Simulation summary

- bare TiN(100), reaction SiMe2(tBu)(NMe2) → SiMe2(tBu)* + NMe2* (SiMe2(tBu)(NMe2) = (tert-butyl)(dimethylamino)dimethylsilane), 1.16 nm² cell: r²SCAN+rVV10 q_B(reacting Ti, TS) from Bader charge analysis 1.97 e, q_B(reacting Si, TS) from Bader charge analysis 2.13 e, q_B(reacting N, TS) from Bader charge analysis -1.13 e